DFT results

underdense amorphous InGaZnO₄ of density 4.75 g/cm³, In atom (bonded to 5 O; to 4 O without the defect; 2.72 Å from the defect) at interstitial H (charge -1; as a hydroxyl; nearest metals Zn at 2.4 Å, In at 2.7 Å, Ga at 3.0 Å, Zn at 3.4 Å and Zn at 4.0 Å) | LAK on r2SCAN geometries (remark: such values missed their lab check, which had only other elements; a learned potential made the glass; metals trap two of the electrons, and in HSE06 such forms are almost never as stable as charge +1; includes a lasting rearrangement of the glass) | ¹¹⁵In NQCC (C_Q): -156 MHz